Crystal  Symmetry  Theory  Electron density of states mass [m_e]  Effective density of conduction states at 300 K [per cm³]  Distance to the next conduction band of its spin [eV]  Hole mass [m_e]  Hole density of states mass [m_e]  Effective density of valence states at 300 K [per cm³]
ClCuLaNb$_2$O$_7$  #123  DFT-r2SCAN  5.0  2.8e+20  0.38  1.2  3.2  1.4e+20